Formula	Case	Method	Remark	e²Qq/h (¹⁴N) [MHz]	net unpaired spin inside the atomic Voronoi polyhedron [electrons]
β-Si$_3$N$_4$	complex of a substitutional O impurity at the N site and a N vacancy, charge +1, spin 1/2, on the N site with 3 Si at a mean 1.73 Å and the N site with 3 Si at a mean 1.74 Å, about Cs symmetry, nucleus: N with 3 Si at 1.71 to 1.75 Å, 3.6 Å from the atom with the most spin, mean of 2 alike	r2SCAN on HSE06 geometries	this charge is never the stable one	-2.24	0.021